Computed values

MnCo2Ge in Fm-3m
functional: HSE06 hybrid DFT
N(E) within ~0.4 eV of E_F: 0.486 states/eV per atom
spin polarisation near the Fermi level: -32.89 %
max. atomic spin moment m_s: 3.667 μ_B
measured: ordered moment 3.61 μB (for Mn, spin moment, neutron scattering)

γ-Cu9Al4, neutral vacancy on the Cu sublattice (VCu) (site 4 of 6), 52-atom simulation cell
functional: GGA-PBEsol
N(E) within ~0.4 eV of E_F: 0.212 states/eV per atom

Sn4GeSi3 in R3m, Al substituting for Sn (site 1 of 4), 1 in 16
functional: HSE06 hybrid DFT
N(E) within ~0.4 eV of E_F: 0.107 states/eV per atom

orthorhombic Zr3Ni4Si4 in Immm, neutral vacancy on the Zr sublattice (VZr) (12-fold site), 33-atom simulation cell
functional: HSE06 hybrid DFT
N(E) within ~0.4 eV of E_F: 0.351 states/eV per atom

monoclinic Mg2AuGa2 in C2/m, substitutional Hg impurity at the Au site (HgAu), sublattice concentration 1/6
functional: r2SCAN meta-GGA
N(E) within ~0.4 eV of E_F: 0.283 states/eV per atom

tetragonal InAu7Ge2 in I4/mmm, substitutional Ni impurity at the Au site (NiAu) (4-fold site), 14.3% Ni substitution
functional: r2SCAN+SOC
N(E) within ~0.4 eV of E_F: 0.401 states/eV per atom

rhombohedral PdSe in R3m, neutral Pd on the Se site (PdSe), 30-atom simulation cell
functional: r2SCAN meta-GGA
N(E) within ~0.4 eV of E_F: 0.502 states/eV per atom

SrNiSn3 in I4mm
functional: r2SCAN meta-GGA
N(E) within ~0.4 eV of E_F: 0.334 states/eV per atom

rhombohedral Ca2RuZn3 in R-3m, substitutional La impurity at the Ca site (LaCa), sublattice concentration 1/8
functional: SG4
N(E) within ~0.4 eV of E_F: 0.541 states/eV per atom

Pd3Te4 in C2/m
functional: rev-vdW-DF2
N(E) within ~0.4 eV of E_F: 0.518 states/eV per atom

cubic Pt7Cu in Fm-3m, substitutional Sn impurity at the Cu site (SnCu), sublattice concentration 1/4
functional: GGA-PBEsol
remark: doubtful
N(E) within ~0.4 eV of E_F: 1.074 states/eV per atom

hexagonal BaPd2Al3 in P6/mmm, substitutional Ag impurity at the Pd site (AgPd), sublattice concentration 1/12
functional: GGA-PBEsol
N(E) within ~0.4 eV of E_F: 0.604 states/eV per atom